crystal  symmetry  case  lab value  method  remark  result
ZrNbTi6Si8  No. 10  neutral Ti vacancy (V_Ti) (site 1 of 4), 32-atom supercell, referenced to the pure elements  -  BEEF-vdW  doubtful: it includes the strain energy of another functional's geometry  formation energy 1.9 eV
Ti2Mo4Si5  C2/c  As substituting for Si (next to 6 Mo, 3 Si and 1 Ti), 1 in 20  -  BEEF-vdW  doubtful: it includes the strain energy of another functional's geometry  substitution energy E_sub 0.9 eV
CaCu6O8  No. 225  neutral O vacancy (V_O), 30-atom supercell, referenced to the pure elements  -  LDA  doubtful: it includes the strain energy of another functional's geometry  formation energy 2.6 eV
Ba2SrInO  No. 123  -  -  PBEsol  -  N(E) within ~0.4 eV of E_F 0.644 states/eV per atom
BeAg2SiTe2Se2  C2  -  -  LAK  -  median of the energy distribution of optical transitions 4.924 eV; enthalpy of mixing ΔH_mix from the I-4 end members BeAg2SiTe4 and BeAg2SiSe4 13.38 meV per atom
ordered Ga0.4Al0.6N  No. 160  neutral N vacancy (V_N) (site 5 of 5), 40 atoms per supercell  -  r2SCAN  doubtful: the moment doesn't fit the electron count, so bands are partly filled on this k-mesh  net spin magnetic moment per cell 0.594 μ_B; largest single-site spin moment (m_max) 0.023 μ_B
stannite Cu2HgSnSe4  -  Re substituting for Sn, 1 in 4  -  r²SCAN0  doubtful: the moment doesn't fit the electron count, so bands are partly filled on this k-mesh  calculated E_gap (HOMO-LUMO) 0.000 eV; net spin magnetic moment per cell 1.25 μ_B; largest single-site spin moment (m_max) 0.824 μ_B
In4Al3Sb7  No. 8  neutral In vacancy (V_In) (site 1 of 4), 42-atom supercell, referenced to the pure elements  -  SevenNet-0+D3(BJ) (machine-learned potential)  -  formation energy 1.0 eV
Li7AuN2  No. 65  neutral Li vacancy (V_Li) (12-fold site), 40 atoms per supercell  -  MGGAC  -  net spin magnetic moment per cell 0.996 μ_B; largest single-site spin moment (m_max) 0.380 μ_B
Sr3MnN3  P63/m  (0001) surface, 13.0 Å film  -  PBEsol  doubtful  N(E) within ~0.2 eV of E_F 0.464 states/eV per atom; spin polarisation of the electronic states near the Fermi level 66.88 %
HfN(11-20) surface  No. 194  7.9 Å thick layer  bulk HfN (Fm-3m): band gap 0 eV (a metal, no gap)  r2SCAN  -  calculated electronic band gap 0.0 eV
W2VSnS8  No. 44  neutral S vacancy (Vac_S) (site 4 of 4), 24 atoms per supercell  -  r²SCAN+rVV10  doubtful: the average over energy may be far from the value at the Fermi level itself, and can even change the other way  N(E) within ~0.4 eV of E_F 0.117 states/eV per atom; spin polarisation of the electronic states near the Fermi level 68.72 %